DFT results

| Formula | Case | Functional | Remark | Result |
|---|---|---|---|---|
| BOC(CH3)(CHC(CH3)(O))* → acac* + B* on the Rh(100) surface | acac: acetylacetonate | RPBE//rev-vdW-DF2 | - | energy barrier for the surface reaction from the adsorbed initial state 1.16 eV |
| decomposition step of surface-bound cyclic CH(SiI3)CHCHCHCH to cyclic CH(SiI2)CHCHCHCH plus adsorbed I on Co/Si-terminated CoSi2(110) | - | r2SCAN+rVV10//rev-vdW-DF2 | the same calculation in rev-vdW-DF2 missed its lab check; DFT didn't follow the whole path | energy barrier for the surface reaction from the adsorbed initial state 0.49 eV; transition-state energy referenced to the vapor-phase reactant -1.54 eV |
| the reaction CC(O)O* → CO2* + C* on Ru(10-15) precovered with 14.8 O per nm² | 1.35 nm² cell | rev-vdW-DF2 | this method missed its lab check on clean surfaces' barriers; the layer rearranges into a higher form than its reference, and a lower one may exist; the search may have missed a lower arrangement of the layer | energy barrier for the surface reaction from the adsorbed initial state 0.62 eV |
| the reaction HCHO* → CH2* + O* on Mo(110) precovered with 1.7 C6H6 per nm² | 1.75 nm² cell | optB88-vdW//rev-vdW-DF2 | the same calculation in rev-vdW-DF2 missed its lab check on clean surfaces' barriers | energy barrier for the surface reaction from the adsorbed initial state 0.43 eV; activation energy of the reverse reaction from the separately adsorbed products 2.04 eV |
| Cl loss from adsorbed AlCl3 to give AlCl2* and Cl* on the Al/Sc termination of Al3Sc(111) in the presence of preadsorbed Sc (10.3 atoms nm⁻²) | 1.16 nm² cell | RPBE//rev-vdW-DF2 | the program warned about an electronic state; an adsorbed state may be short-lived; it may split as it lands; the surface itself rearranges | energy barrier for the surface reaction from the adsorbed initial state 0.10 eV |
| reaction Cu(hfac)(cod)* → Cu(hfac)* + cod* on Al-terminated θ-CuAl2(001) precovered with 13.7 H per nm² | 1.83 nm² cell, cod: 1,5-cyclooctadiene, hfac: hexafluoroacetylacetonate | RPBE//rev-vdW-DF2 | the surface itself rearranges; the layer rearranges into a higher form than its reference, and a lower one may exist; an adsorbed state may be short-lived; it may split as it lands; the barrier may be too high, as the path starts above the reactants' lowest state; may include a further rebuilding of the surface; the path may rise further; only an estimate, as no saddle converged; further bonds break past the saddle | energy barrier for the surface reaction from the adsorbed initial state 1.06 eV |
| reaction HfCpCl3* → HfCl3* + (Cp)* on Hf/N-terminated HfN(100) | - | optB88-vdW//rev-vdW-DF2 | the same calculation in rev-vdW-DF2 missed its lab check; DFT didn't follow the whole path | energy barrier for the surface reaction from the adsorbed initial state 0.73 eV; transition-state energy referenced to the vapor-phase reactant -2.94 eV |
| CH3–H bond-breaking step CH4* → CH3* + H* on Al-terminated D023-ZrAl3(110) | - | rev-vdW-DF2 | this method missed its lab check | energy barrier for the surface reaction from the adsorbed initial state 1.40 eV; transition-state energy referenced to the vapor-phase reactant 1.27 eV |
| the reaction SiH2Cl2* → SiH2Cl* + Cl* on Ru/Si-terminated CsCl-type RuSi(110) precovered with 7.2 Cl per nm² | 0.97 nm² cell | r2SCAN+rVV10//rev-vdW-DF2 | the same calculation in rev-vdW-DF2 missed its lab check on clean surfaces' barriers; the layer rearranges into a higher form than its reference, and a lower one may exist; the saddle has no imaginary mode on a rigid slab; the surface itself rearranges; the saddle is mainly another motion than the bond's breaking | energy barrier for the surface reaction from the adsorbed initial state 0.94 eV |
| reaction AlH(CH3)2* → AlH(CH3)* + CH3* on Al/Ni-terminated NiAl(110) precovered with 3.0 Me-amd per nm² | 1.64 nm² cell, Me-amd: N,N'-dimethylacetamidinate | r2SCAN+rVV10//rev-vdW-DF2 | the same calculation in rev-vdW-DF2 missed its lab check on clean surfaces' barriers; the barrier may be too high, as the path starts above the reactants' lowest state; the layer rearranges into a higher form than its reference, and a lower one may exist | energy barrier for the surface reaction from the adsorbed initial state 0.62 eV; activation energy of the reverse reaction from the separately adsorbed products 1.10 eV; transition-state energy referenced to the vapor-phase reactant -0.81 eV |
| CH3NC(CH3)N(ads) → CH3CNCH3(ads) + N(ads) on NiSi(010) (Ni/Si termination, b < a < c) | - | r2SCAN+rVV10//rev-vdW-DF2 | the same calculation in rev-vdW-DF2 missed its lab check | energy barrier for the surface reaction from the adsorbed initial state 1.01 eV |
| reaction TaH2Cp2* → TaH2(Cp)* + (Cp)* on N-terminated ε-TaN(10-11) | - | optB88-vdW//rev-vdW-DF2 | the same calculation in rev-vdW-DF2 missed its lab check; an adsorbate's ring lies on the surface, and has nearly left its metal | energy barrier for the surface reaction from the adsorbed initial state 0.33 eV |
| elementary step Nb(CH3)3Cl2* → Nb(CH3)3Cl* + Cl* on the Cl-precovered (7.8 per nm²) Si-terminated NbSi2(10-12) surface | 1.53 nm² cell | r2SCAN+rVV10//rev-vdW-DF2 | the same calculation in rev-vdW-DF2 missed its lab check on clean surfaces' barriers; the surface itself rearranges; an adsorbed state may be short-lived; the layer has a lower arrangement that the search missed; the layer rearranges into a higher form than its reference, and a lower one may exist | energy barrier for the surface reaction from the adsorbed initial state 3.77 eV |
| the reaction CoCp(CO)2* → Co(CO)2* + (Cp)* on Co/Si-terminated CoSi(100) precovered with 1.9 (Cp) per nm² | 1.56 nm² cell | RPBE//rev-vdW-DF2 | an adsorbed state may be short-lived; the barrier may be far too high, as the path may not begin at the reactant's lowest pose | energy barrier for the surface reaction from the adsorbed initial state 0.91 eV |
| Hacac(ads) → acac(ads) + H(ads) on RuAl(110) with mixed Al/Ru termination | Hacac: acetylacetone (enol), acac: acetylacetonate | RPBE//rev-vdW-DF2 | - | energy barrier for the surface reaction from the adsorbed initial state 0.42 eV; transition-state energy referenced to the vapor-phase reactant 0.45 eV |
| reaction Ti(N(CH3)2)3(Cp)* → Ti(cyclo[CCHCHCHCH])(N(CH3)2)3* + H* on N/Ti-terminated TiN(100) | - | optB88-vdW//rev-vdW-DF2 | the same calculation in rev-vdW-DF2 missed its lab check | energy barrier for the surface reaction from the adsorbed initial state 1.02 eV |